cubic Mn-Ru-Pt compound Mn₂RuPt [Fm3̄m, no. 225] by DFT (r2SCAN) -> atomic volume 14 Å³ per atom
hexagonal CsTl₂BrF₂ [P6₃/mmc, no. 194] by r2SCAN+rVV10 -> formation energy from the elements -1.9 eV per atom